* rhombohedral Hf₂FeAl₃ (space group R3̄m): r2SCAN site moments (Hf) -0.17 μB, site moments (Fe) 2.47 μB
* PbCrPuO6 (space group P-31c): r2SCAN+U site moments (Cr) 2.29 μB, site moments (Pu) 1.64 μB, site moments (O) -0.12 μB
* monoclinic CsK₂PuBr₆ (space group P2₁/c): r2SCAN+U site moments (Pu) 4.80 μB
* Ce2Ni5C3 (space group P4/mbm): r2SCAN site moments (Ce) 0.82 μB